First-principles data

Compound  Space group  Method  Interband ε2 (0.5 eV)  Interband ε2 (0.75 eV)  Interband ε2 (1 eV)  Interband ε2 (1.25 eV)  Interband ε2 (1.5 eV)  Interband ε2 (2 eV)
intermetallic YZn3  Cmcm  r²SCAN  40  43  40  32  23  20